Simulation summary

| Formula | Symmetry | Case | Functional | Remark | E$_f$ [eV] |
|---|---|---|---|---|---|
| Sc$_5$N$_4$P | #166 | neutral missing Sc atom (v$_{Sc}$) (site 3 of 3), relative to the pure elements, supercell of 30 atoms | r²SCAN | - | 6.7 |
| GeBrI | P3m1 | neutral I vacancy, 27-atom cell, from the pure elements | rev-vdW-DF2 | doubtful | 2.7 |
| BiSbTe$_3$ | - | neutral Te-on-Sb antisite (Te$_{Sb}$) in a sheet, relative to the pure elements, supercell of 20 atoms | PBEsol | doubtful: it includes the strain energy of another functional's geometry | 0.9 |
| WGeSi | I4mm | neutral B interstitial, 27-atom cell, from the pure elements | PBEsol | - | 3.3 |
| SnPbS$_2$ | #38 | neutral missing S atom (v$_{S}$) (5-fold site), relative to the pure elements, supercell of 24 atoms | r2SCAN+rVV10 | - | 2.5 |
| GaAl$_5$As$_2$Sb$_4$ | #5 | neutral As-on-Al antisite (As$_{Al}$) (site 2 of 5), relative to the pure elements, supercell of 36 atoms | MACE-MPA-0 (machine-learned potential) | - | 1.2 |
| Li6AgZn | R-3m | neutral Ag-on-Zn antisite, 32-atom cell, from the pure elements | PBE | doubtful: it includes the strain energy of another functional's geometry | -0.2 |
| In$_2$NAs | #115 | neutral missing As atom (v$_{As}$), relative to the pure elements, supercell of 32 atoms | MACE-MPA-0 (machine-learned potential) | - | 0.1 |